Calculated properties

[r2SCAN] cubic F₆H₈InN₂Na (space group Fm-3m, no. 225) (remark: has imaginary modes): largest imaginary phonon frequency = -279 cm^-1, high-frequency edge of the phonon DOS = 3500 cm^-1, frequency of the highest longitudinal optical (LO) mode at the Γ point = 3498 cm^-1
[r2SCAN+U] SrLaFeTiO6 (space group F-43m) (remark: has imaginary modes): largest imaginary phonon frequency = -185 cm^-1, high-frequency edge of the phonon DOS = 820 cm^-1
[r2SCAN] tetragonal Ca₈H₂OSb₄ (space group I4/mmm, no. 139) (remark: has imaginary modes): largest imaginary phonon frequency = -63 cm^-1, high-frequency edge of the phonon DOS = 1065 cm^-1, frequency of the highest longitudinal optical (LO) mode at the Γ point = 1065 cm^-1
[r2SCAN] cubic InPt₂Zr (space group Fm-3m, no. 225) (remark: has imaginary modes): largest imaginary phonon frequency = -38 cm^-1, high-frequency edge of the phonon DOS = 194 cm^-1
[r2SCAN+rVV10] cubic FNSi₂Sr₆ (space group Fm-3m, no. 225) (remark: has imaginary modes): largest imaginary phonon frequency = -48 cm^-1
[r2SCAN+U] trigonal CrNiO₆Te (space group P-31c, no. 163) (remark: has imaginary modes): largest imaginary phonon frequency = -393 cm^-1
[r2SCAN+U] MgNiO3 (space group Pnma) (remark: has imaginary modes): largest imaginary phonon frequency = -45 cm^-1, high-frequency edge of the phonon DOS = 696 cm^-1, frequency of the highest longitudinal optical (LO) mode at the Γ point = 696 cm^-1
[r2SCAN] orthorhombic F₆MgRbRh (space group Imma, no. 74) (remark: has imaginary modes): largest imaginary phonon frequency = -21 cm^-1, high-frequency edge of the phonon DOS = 635 cm^-1, frequency of the highest longitudinal optical (LO) mode at the Γ point = 629 cm^-1
[r2SCAN] orthorhombic Bi₂O₉PbTa₂ (space group Cmcm, no. 63) (remark: has imaginary modes): largest imaginary phonon frequency = -45 cm^-1, high-frequency edge of the phonon DOS = 921 cm^-1, frequency of the highest longitudinal optical (LO) mode at the Γ point = 921 cm^-1
[r2SCAN] LaZnGa (space group P63/mmc) (remark: has imaginary modes): largest imaginary phonon frequency = -109 cm^-1, high-frequency edge of the phonon DOS = 200 cm^-1
[r2SCAN+rVV10] CdC10N2H8Br2 (space group Cmmm) (remark: has imaginary modes): largest imaginary phonon frequency = -87 cm^-1, high-frequency edge of the phonon DOS = 3205 cm^-1, frequency of the highest longitudinal optical (LO) mode at the Γ point = 3205 cm^-1
[r2SCAN+U] orthorhombic F₄GeMn (space group Pmn2₁, no. 31) (remark: has imaginary modes): largest imaginary phonon frequency = -46 cm^-1, high-frequency edge of the phonon DOS = 579 cm^-1, frequency of the highest longitudinal optical (LO) mode at the Γ point = 577 cm^-1
[r2SCAN] tetragonal AgBa₂O₆Pu (space group I4/m, no. 87) (remark: has imaginary modes): largest imaginary phonon frequency = -21 cm^-1, high-frequency edge of the phonon DOS = 643 cm^-1
[r2SCAN+rVV10] InNF (space group C2/m) (remark: has imaginary modes): largest imaginary phonon frequency = -97 cm^-1, high-frequency edge of the phonon DOS = 2391 cm^-1
[r2SCAN] trigonal Cu₂LaO₄Y (space group P-3m1, no. 164) (remark: has imaginary modes): largest imaginary phonon frequency = -32 cm^-1, high-frequency edge of the phonon DOS = 720 cm^-1
[r2SCAN] cubic BaCeO₃ (space group Pm-3m, no. 221) (remark: has imaginary modes): largest imaginary phonon frequency = -161 cm^-1, high-frequency edge of the phonon DOS = 738 cm^-1, frequency of the highest longitudinal optical (LO) mode at the Γ point = 639 cm^-1
[r2SCAN+rVV10] P2TeO6F2 (space group P-3) (remark: has imaginary modes): largest imaginary phonon frequency = -96 cm^-1, high-frequency edge of the phonon DOS = 1200 cm^-1, frequency of the highest longitudinal optical (LO) mode at the Γ point = 1182 cm^-1
[r2SCAN+U] monoclinic F₅GaTi (space group C2/c, no. 15) (remark: has imaginary modes): largest imaginary phonon frequency = -49 cm^-1, high-frequency edge of the phonon DOS = 735 cm^-1, frequency of the highest longitudinal optical (LO) mode at the Γ point = 735 cm^-1
[r2SCAN+U] monoclinic O₆Si₂W (space group C2/c, no. 15) (remark: has imaginary modes): largest imaginary phonon frequency = -13 cm^-1, high-frequency edge of the phonon DOS = 1212 cm^-1, frequency of the highest longitudinal optical (LO) mode at the Γ point = 1212 cm^-1
[r2SCAN] hexagonal B₃H₁₂Li₂Rb (space group P6₂22, no. 180) (remark: has imaginary modes): largest imaginary phonon frequency = -277 cm^-1, high-frequency edge of the phonon DOS = 2481 cm^-1, frequency of the highest longitudinal optical (LO) mode at the Γ point = 2481 cm^-1
[r2SCAN+rVV10] SrAu2Te2 (space group I41/amd) (remark: has imaginary modes): largest imaginary phonon frequency = -19 cm^-1, high-frequency edge of the phonon DOS = 209 cm^-1, frequency of the highest longitudinal optical (LO) mode at the Γ point = 209 cm^-1
[r2SCAN] rhombohedral Ca₃O₈P₂ (space group R-3m, no. 166) (remark: has imaginary modes): largest imaginary phonon frequency = -55 cm^-1, high-frequency edge of the phonon DOS = 1196 cm^-1, frequency of the highest longitudinal optical (LO) mode at the Γ point = 1196 cm^-1
[r2SCAN] tetragonal AgF₁₁Rh₂ (space group I4/mcm, no. 140) (remark: has imaginary modes): largest imaginary phonon frequency = -107 cm^-1
[r2SCAN+rVV10] tetragonal O₁₁Pb₉Ti (space group P4, no. 75) (remark: has imaginary modes): largest imaginary phonon frequency = -47 cm^-1, high-frequency edge of the phonon DOS = 806 cm^-1, frequency of the highest longitudinal optical (LO) mode at the Γ point = 755 cm^-1